sapphire (Al2O3), silicon–vacancy complex (Si_Al–Vac_Al), charge +1, spin 3/2, about C3 symmetry by PBEsol on HSE06 geometries (remark: the ground state is unsure) => net spin magnetization summed over all Al sites -0.01 electrons, net spin magnetization summed over all O sites 3.01 electrons, net spin magnetization summed over all Si sites 0.00 electrons